Simulation summary

Ga2TiF6 (P-3m1) by HSE06 => calculated band gap energy E$_g$ of the free-standing monolayer 3.33 eV
MoO(OH) (P2$_1$/m, monoclinic) by HSE06 => calculated band gap energy E$_g$ of the free-standing monolayer 2.97 eV